DFT results

- monoclinic gallium(III) oxide, nearest-neighbor Zr(Ga)–C(O) pair, C1-symmetric configuration at the Ga (CN 6) and O (CN 4) positions, charge -1: PBEsol at r2SCAN's lattice average distance between the defect C atom and 2 neighboring Ga atoms 1.892 angstrom